DFT results

VNbHfN3 (P312) by LDA → density of states within about 0.4 eV of the Fermi energy 0.512 states/eV per atom, spin polarization around the Fermi energy -9.36 %, largest atomic spin magnetic moment 0.751 μ_B
BeCdSn2Sb3As (Cm) by HSE06 → density of states within about 0.4 eV of the Fermi energy 0.048 states/eV per atom, E_mix (ref. BeCdSn2As4 and BeCdSn2Sb4, both I-42m) 10.93 meV atom⁻¹
V4W (P-1) by PBEsol → density of states within about 0.4 eV of the Fermi energy 1.350 states/eV per atom, frequency of the highest optical mode at Γ in the computed cell 266.2 cm-1
RuSrP (P4/nmm) by r2SCAN+SOC → density of states within about 0.4 eV of the Fermi energy 0.510 states/eV per atom
4Ha-TaSe2 by r2SCAN → density of states within about 0.4 eV of the Fermi energy 0.634 states/eV per atom
Mo2Ta (P4/mmm) by PBEsol → density of states within about 0.4 eV of the Fermi energy 0.537 states/eV per atom
Au3CuTa4Zr4 (I4mm) by HSE06 → density of states within about 0.4 eV of the Fermi energy 0.644 states/eV per atom
Sn2Sc6SiTe3 (C2/m), at 1 GPa by AM05 → density of states within about 0.4 eV of the Fermi energy 0.342 states/eV per atom